Calculated properties

wurtzite ZnO, defect pair of Zn-site Cu and Zn-site Li, q = 0, S = 1, approx. Cs point group by DFT-HSE06 → total spin-up minus spin-down population of the Cu atoms 1.00 electrons, total spin-up minus spin-down population of the Li atoms 0.00 electrons, total spin-up minus spin-down population of the O atoms 0.96 electrons, total spin-up minus spin-down population of the Zn atoms 0.03 electrons